| crystal | case | method | remark | result |
|---|---|---|---|---|
| a-InGaZnO (In:Ga:Zn = 3:1:1) | In atom (bonded to 5 O; 3.59 Å from the defect) at interstitial H (charge -1; as H on metal; nearest metals In at 1.9 Å, In at 1.9 Å, Ga at 3.2 Å, Ga at 3.3 Å and Ga at 3.3 Å) | HSE06 on r²SCAN geometries | such values missed their lab check, which had only other elements; a learned potential made the glass; usually not the lowest form at this charge; the sign means little, as η is near 1 | ¹¹⁵In NMR quadrupolar coupling parameter C_Q -285 MHz |
| the reaction CH3CH(CH3)NCHCNC(CH3)CH3* → CH3CH(CH2)NCHCNC(CH3)CH3* + H* on Co/Si-terminated CoSi2(110) | - | RPBE//rev-vdW-DF2 | not checked against measurements | ΔrE for separately adsorbed species 0.10 eV |
| diffusion of the W self-interstitial along the coincidence interface of tetragonal WSi2(110) with Ta-terminated WC-type TaN(0001) | matched at 4:9 surface cells, rotated by 0.2°, TaN strained by 3.1% and 2.3% | r²SCAN | this method missed its lab check; an idealized interface; may depend on the cell's width; the defect's lowest form includes an antisite, and might come apart | segregation energy relative to the same defect in bulk WSi2 (negative = favourable) -4.59 eV |
| aqueous cleavage of the In-O bond of In(OH)2(H2O)-OZn(OH)(H2O)2 (a cluster model of an oxide of In, Ga, Zn or Sn, such as IGZO or ITO) by water | hydrolyzed in pure water, 3 more waters included explicitly | LC-ωPBE-D3(BJ)/SMD//B3LYP-D4 | this method missed its lab check; includes the metal's uptake of water; the metal may hold too few waters; forms with a further bridge, which can be much lower, were left out | transition-state Gibbs energy with respect to the separated reactants (In–O scission, 25 °C) 28.0 kJ mol⁻¹; G_rel of the product complex (25 °C, reference: infinitely separated reactants) 3.5 kJ mol⁻¹ |
| β-Si3N4(0001) with 6.0 NH2 and 6.0 NH per nm² | reaction N-SiHCl2* + H → N-SiCl2* + H2 (hydrogen abstraction by a radical; following N-H* + SiHCl3 → N-SiHCl2* + HCl; the grafted Si is bonded to one NH of the surface), 1.50 nm² cell | HSE06-D3(BJ)//r²SCAN+rVV10 | - | computed electronic gap of the thin slab model with its surface states prior to the reaction step 4.51 eV; vacuum-referenced highest occupied level of the unreacted slab -5.45 eV; position of the initial slab's lowest empty electronic state relative to E_vac -0.94 eV; computed thin-slab Eg including surface states after reaction and desorption of any gaseous byproduct 2.59 eV; top of the slab's occupied states referenced to vacuum after the step once any gaseous product has left -5.51 eV; post-reaction slab LUMO (vs. vacuum, any volatile product removed) -2.92 eV |
| amorphous In-Zn oxide (In:Zn = 1:1) | Zn atom (bonded to 4 O; 3.69 Å from the defect) at an O vacancy (charge +2; the missing O was bonded to 1 In and 2 Zn; nearest metals Zn at 2.1 Å, Zn at 2.1 Å, In at 2.5 Å, In at 3.4 Å and Zn at 3.5 Å) | r²SCAN | such values missed their lab check; a learned potential made the glass | C_Q(⁶⁷Zn) 24.5 MHz; quadrupolar asymmetry parameter ηQ 0.77 |
| amorphous In-Ga oxide (In:Ga = 1:5) | O atom (bonded to 2 In and 1 Ga at 1.88 to 2.09 Å), defect-free, quenched sample 7 | r²SCAN with semicore states | such values missed their lab check; a learned potential made the glass | ¹⁷O quadrupole coupling constant (C_Q) 5.88 MHz |
| reaction 9 Cu(acac)2(g) + 22 Al(CH3)3(g) → Cu9Al4(s) + 18 Al(acac)(CH3)2(g) + 30 CH3(g) | acac: acetylacetonate | ωB97M-V with measured sublimation enthalpies and rev-vdW-DF2's formation energy of the solid | this method missed its lab check | enthalpy change of the reaction at 298 K 3.53 eV |